First-principles data

| formula | space group | theory | r2SCAN E_g w/ SOC [eV] |
|---|---|---|---|
| BiAlSe3 | Ama2 | r2SCAN with spin–orbit coupling | 1.33 |